Within r²SCAN+rVV10, monoclinic Ag2BaSiSe2S2 (space group C2) is found to have a one-dimensional rms displacement of Ag atoms at 298 K of 0.177 Å, a one-dimensional rms displacement of Ba atoms at 298 K of 0.114 Å, a one-dimensional rms displacement of Si atoms at 298 K of 0.098 Å, a one-dimensional rms displacement of Se atoms at 298 K of 0.111 Å and a one-dimensional rms displacement of S atoms at 298 K of 0.114 Å.